Al<sub>2</sub>GaSb<sub>3</sub> [I-4m2, #119]; PBE; m<sub>e</sub>* 0.05 m0
CsSc<sub>2</sub>CAs [P4mm, #99]; PBEsol (remark: doubtful); m<sub>e</sub>* 2.23 m0